r2SCAN run on Co9 Si1 in R-3m finished: calculated band gap = 0.00 eV
HSE06 run on Be1 F2 in I-42d finished: calculated band gap = 10.71 eV
r2SCAN+U run on Na4CrF6 in P4/mmm finished: calculated band gap = 2.18 eV
HSE06 run on NaAuF2 in R-3m finished: calculated band gap = 2.84 eV
HSE06 run on B2 O3 in P21/m finished: calculated band gap = 9.45 eV; vs measured: B2 O3 (α, hexagonal, P3121): band gap = 9.0 eV
r2SCAN+rVV10 run on Hg1 Lu2 O6 Si1 in P-1 finished: calculated band gap = 3.36 eV
r2SCAN run on Al2 Mn2 Y1 in I4/mmm finished: calculated band gap = 0.00 eV
HSE06 run on Cs9 O24 Sr1 Tc1 W5 in P1 finished: calculated band gap = 4.09 eV